Simulation summary

| Crystal | Space group | Case | measured | Theory | Remark | Result |
|---|---|---|---|---|---|---|
| InGaSe2 | I4/mcm | constrained to the InGaTe2 lattice | - | LDA | without LO-TO splitting | maximum zone-center phonon frequency (no LO-TO splitting) 252 1/cm |
| LaPtGe3 | I4mm | - | - | HSE06 | doubtful: it includes the strain energy of another functional's geometry | formation energy from the elements -0.85 eV per atom |
| B2AsP | R3m | SL with (m, n) = (1, 1) | - | PET-OMat-S (machine-learned potential) | - | volume 12.9 Å^3/atom |
| SrYO4 | Cm | - | - | MACE-MPA-0 (machine-learned potential) | - | bulk elastic modulus 80 GPa |
| CsLiPbF6 | P312 | - | - | r²SCAN | - | volume 19.1 Å^3/atom |
| Hf3C2N | P-3m1 | - | - | GGA-PBEsol | - | frequency of the lowest Γ-point optical mode (negative values denote imaginary frequencies) 104.4 1/cm |
| AuN2Te | P-1 | - | - | r²SCAN+D3(BJ) | doubtful | harmonic mean of the directional hole effective masses 1.942 m_e |
| PtAl4Si | P4/mmm | - | - | GGA-PBEsol | without LO-TO splitting | maximum zone-center phonon frequency (no LO-TO splitting) 358 1/cm |
| BaAg2SnS4 | I222 | -1.2% [010] uniaxial strain | unstrained BaAg2SnS4 (orthorhombic, I222): band gap 1.88 eV (single crystal) | evGW@r²SCAN | - | calculated electronic band gap 1.78 eV |
| InGa5ScSb7 | R3m | - | - | PET-OMat-S+D3(BJ) (machine-learned potential) | - | formation energy from the elements -0.09 eV per atom |
| In2SnS | I-42d | - | - | PET-OMAD-S (machine-learned potential) | - | bulk elastic modulus 42 GPa |
| NiAl7 | C2/m | - | - | r²SCAN | - | average of the 12 shortest interatomic distances from the Ni site 2.740 Å |